Simulation summary

Crystal  Symmetry  Method  Result  experiment
spinel cobalt gallate  -  r2SCAN+U  volumetric mass density 5.98 g/cm3; decomposition energy (negative if stable) -50 meV per atom  -
In5 O14 Sc3 Ta1  P321  r²SCAN  volumetric mass density 6.15 g/cm3; decomposition energy (negative if stable) 303 meV per atom; crystal binding energy relative to isolated atoms 5.48 eV per atom; Fermi-level density of states 0.04 per eV per atom  -
LuAsP4  P21/m  r2SCAN+rVV10  volumetric mass density 5.16 g/cm3; decomposition energy (negative if stable) 26 meV per atom; crystal binding energy relative to isolated atoms 4.22 eV per atom  -
Si1 Sr4 Zn3  Pmm2  r²SCAN  volumetric mass density 3.89 g/cm3; decomposition energy (negative if stable) 35 meV per atom; crystal binding energy relative to isolated atoms 2.31 eV per atom; Fermi-level density of states 0.64 per eV per atom  -
Sc2Re2B2C  C2/m  r²SCAN  volumetric mass density 9.25 g/cm3; decomposition energy (negative if stable) 47 meV per atom; crystal binding energy relative to isolated atoms 6.76 eV per atom; Fermi-level density of states 0.18 per eV per atom  -
Ti3NiO  Cmcm  PBEsol  volumetric mass density 5.87 g/cm3; decomposition energy (negative if stable) 8 meV per atom; Fermi-level density of states 0.74 per eV per atom  -
Mn1 Pt2 Ti1  P4/mmm  r²SCAN  volumetric mass density 13.57 g/cm3; decomposition energy (negative if stable) 7 meV per atom; crystal binding energy relative to isolated atoms 5.69 eV per atom; Fermi-level density of states 0.42 per eV per atom  -
Li2TeS3  P21/c  r2SCAN+rVV10  volumetric mass density 3.28 g/cm3; decomposition energy (negative if stable) -53 meV per atom; crystal binding energy relative to isolated atoms 3.30 eV per atom  -
AlB2-type tantalum diboride  P6/mmm  PBEsol  volumetric mass density 12.42 g/cm3; Fermi-level density of states 0.32 per eV per atom  density 12.38 g/cm³
vanadium trifluoride  R-3c  r2SCAN+U  volumetric mass density 3.57 g/cm3; decomposition energy (negative if stable) -127 meV per atom  density 3.363 g/cm³ (292 K)
Cd5 S4 Te1  P3m1  r2SCAN+rVV10  volumetric mass density 5.07 g/cm3; decomposition energy (negative if stable) 31 meV per atom; crystal binding energy relative to isolated atoms 2.85 eV per atom  -
Fe1 Mn2 O6 Sb1  R3  r2SCAN+U  volumetric mass density 5.58 g/cm3; decomposition energy (negative if stable) -17 meV per atom  Fe1 Mn2 O6 Sb1 (ilmenite type, R-3): density 5.63 g/cm³